Computed values

Formula, Symmetry, Functional, Energy of formation [eV/atom]
CaYAgS3, P21/m, MACE-MPA-0 (machine-learned potential), -1.55
Fe3Ni3Pt8In2, Fmm2, r2SCAN, -0.34